Computed values

LDA+U predicts that B1 Cd1 Cl2 Cs1 O3 Zn1 in R3 (remark: doubtful: it includes the strain energy of another functional's geometry) has a mixing energy relative to CsZn2BO3Cl2 and CsCd2BO3Cl2 in the R32 structure of -1.083 meV atom⁻¹.